Task: estimate the r2SCAN meta-GGA result for the Sb knock-on in aluminum antimonide [F-43m] (bonded to 4 Al, 144-atom cell at 0 K, kicked about 3° off [-1-1-1], 3° from pointing at a bonded neighbour, on a line that passes 0.1 Å from the Al atom 2.7 Å ahead, one trajectory after a recoil of 10.9 eV) (remark: not checked against measurements).
Answer: trajectory maximum of E_pot − E_pot(perfect crystal) 9.06 eV

Q: What does RPBE on r²SCAN geometries give for the B knock-on in boron nitride (hexagonal BN structure, bonded to 3 N, 192-atom cell at 0 K, at r2SCAN+rVV10's lattice, kicked along [0.82 0.18 -1 0.92], 69° from pointing at a bonded neighbour, on a line that passes 0.7 Å from the B atom 4.3 Å ahead, one trajectory after a recoil of 35.7 eV) (remark: not checked against measurements)?
A: The trajectory maximum of E_pot − E_pot(perfect crystal) is 26.81 eV.

Task: estimate the HSE06 on r²SCAN geometries result for the Sb knock-on in antimony(III) telluride (tetradymite structure, bonded to 6 Te, 140-atom cell at 0 K, at r2SCAN+rVV10's lattice, kicked about 3° off the line of one of its bonds, towards that neighbour, 3° from pointing at a bonded neighbour, 54° from the c axis, on a line that passes 0.1 Å from the Te atom 3.0 Å ahead, one trajectory after a recoil of 14.3 eV) (remark: not checked against measurements).
Answer: trajectory maximum of E_pot − E_pot(perfect crystal) 9.59 eV

Q: What does PBEsol on r²SCAN geometries give for a recoiling In atom in InGaAs2 (CuAu-ordered zinc blende structure, bonded to 4 As, 144-atom cell at 0 K, kicked along [-0.48 -0.73 1], 14° from pointing at a bonded neighbour, on a line that passes 0.6 Å from the As atom 2.5 Å ahead, one trajectory after a recoil of 10.9 eV) (remark: not checked against measurements)?
A: The trajectory maximum of E_pot − E_pot(perfect crystal) is 7.77 eV.

Task: estimate the PBEsol on r²SCAN geometries result for a recoiling Hf atom in HfO2 (monoclinic baddeleyite structure, axes a < b < c, β = 99°, bonded to 7 O, 192-atom cell at 0 K, kicked about 3° off [010], 38° from pointing at a bonded neighbour, on a line that passes 1.3 Å from the O atom 1.6 Å ahead, one trajectory after a recoil of 42.8 eV) (remark: not checked against measurements).
Answer: trajectory maximum of E_pot − E_pot(perfect crystal) 27.76 eV

Task: estimate the r2SCAN meta-GGA result for a recoiling W atom in WSe2 (2H polytype, bonded to 6 Se, 150-atom cell at 0 K, at r2SCAN+rVV10's lattice, kicked along [0.69 0.31 -1 -0.51], 31° from pointing at a bonded neighbour, on a line that passes 1.3 Å from the Se atom 2.2 Å ahead, one trajectory after a recoil of 27.1 eV) (remark: not checked against measurements).
Answer: trajectory maximum of E_pot − E_pot(perfect crystal) 19.91 eV

Task: estimate the r²SCAN molecular dynamics result for the Al knock-on in aluminum arsenide [F-43m] (bonded to 4 As, 144-atom cell at 0 K, kicked about 3° off [111], 3° from pointing at a bonded neighbour, on a line that passes 0.1 Å from the As atom 2.5 Å ahead, one trajectory after a recoil of 24.8 eV).
Answer: potential energy relative to the perfect crystal at 37.09 fs 6.03 eV, potential energy relative to the perfect crystal at 54.31 fs 10.43 eV, potential energy relative to the perfect crystal at 81.99 fs 15.35 eV, potential energy relative to the perfect crystal at 122.46 fs 18.32 eV, potential energy relative to the perfect crystal at 180.34 fs 18.15 eV and potential energy relative to the perfect crystal at 272.87 fs 17.53 eV

Task: estimate the PBEsol on r²SCAN geometries result for the Ga knock-on in gallium nitride [P6₃mc] (wurtzite structure, bonded to 4 N, 192-atom cell at 0 K, kicked about 3° off [10-10], 59° from pointing at a bonded neighbour, on a line that passes 0.6 Å from the N atom 3.7 Å ahead, one trajectory after a recoil of 51.4 eV) (remark: not checked against measurements).
Answer: trajectory maximum of E_pot − E_pot(perfect crystal) 36.23 eV

Q: What does r2SCAN meta-GGA give for a recoiling P atom in GaP [F-43m] (bonded to 4 Ga, 144-atom cell at 0 K, kicked along [-0.08 -1 -0.75], 33° from pointing at a bonded neighbour, on a line that passes 0.6 Å from the P atom 3.8 Å ahead, one trajectory after a recoil of 20.6 eV) (remark: not checked against measurements)?
A: The trajectory maximum of E_pot − E_pot(perfect crystal) is 16.38 eV.

Task: estimate the r²SCAN molecular dynamics result for a recoiling Si atom in Si2N2O (sinoite structure, axes c < b < a, bonded to 3 N and 1 O, 200-atom cell at 0 K, kicked about 3° off the line of one of its bonds, towards that neighbour, 3° from pointing at a bonded neighbour, 97° from the c axis, on a line that passes 0.1 Å from the O atom 1.6 Å ahead, one trajectory after a recoil of 32.6 eV).
Answer: potential energy relative to the perfect crystal at 3.76 fs 11.80 eV, potential energy relative to the perfect crystal at 5.34 fs 14.73 eV, potential energy relative to the perfect crystal at 7.78 fs 11.74 eV, potential energy relative to the perfect crystal at 10.8 fs 12.57 eV, potential energy relative to the perfect crystal at 16.1 fs 12.54 eV and potential energy relative to the perfect crystal at 24.28 fs 15.41 eV

Task: estimate the r²SCAN molecular dynamics result for the O knock-on in IGZO (layered, Ga/Zn-ordered structure, axes b < a < c, bonded to 1 Ga and 3 In, 182-atom cell at 0 K, kicked along [1 -0.25 -0.31], 65° from pointing at a bonded neighbour, on a line that passes 0.7 Å from the O atom 4.5 Å ahead, one trajectory after a recoil of 13.1 eV) (remark: may be off, as a trajectory didn't conserve energy well; may depend on the k-points and the cell's size).
Answer: potential energy relative to the perfect crystal at 314.15 fs 8.32 eV

Task: estimate the r²SCAN molecular dynamics result for the F knock-on in aluminium fluoride (α-AlF3 structure, bonded to 2 Al, 176-atom cell at 0 K, kicked about 3° off [11-20], 39° from pointing at a bonded neighbour, on a line that passes 0.2 Å from the F atom 4.8 Å ahead, one trajectory after a recoil of 22.6 eV).
Answer: potential energy relative to the perfect crystal at 30.58 fs 12.50 eV, potential energy relative to the perfect crystal at 45.57 fs 15.52 eV, potential energy relative to the perfect crystal at 69.64 fs 15.50 eV, potential energy relative to the perfect crystal at 101.99 fs 13.18 eV, potential energy relative to the perfect crystal at 153.45 fs 13.23 eV and potential energy relative to the perfect crystal at 226.74 fs 11.50 eV

Task: estimate the r²SCAN molecular dynamics result for the Si knock-on in silica (α-quartz structure, bonded to 4 O, 180-atom cell at 0 K, kicked along [-0.06 -0.94 1 0.29], 48° from pointing at a bonded neighbour, on a line that passes 1.2 Å from the O atom 1.1 Å ahead, one trajectory after a recoil of 35.7 eV).
Answer: potential energy relative to the perfect crystal at 3.59 fs 6.19 eV, potential energy relative to the perfect crystal at 5.07 fs 9.15 eV, potential energy relative to the perfect crystal at 7.46 fs 11.28 eV, potential energy relative to the perfect crystal at 11.05 fs 13.77 eV, potential energy relative to the perfect crystal at 17.09 fs 17.85 eV and potential energy relative to the perfect crystal at 25.19 fs 21.51 eV